Calculated properties

A Sr–Sn defect pair (Sr_Hf–Sn_Hf) in monoclinic hafnium oxide (charge -1, spin 1/2, about C1 symmetry, nucleus: Sr with 7 O at 2.27 to 2.52 Å, part of the defect, 4.45 Å from the atom with the most spin) was studied in PBEsol on HSE06 geometries (remark: this charge is never the stable one), where its Voronoi spin population of the atom equals 0.013 electrons.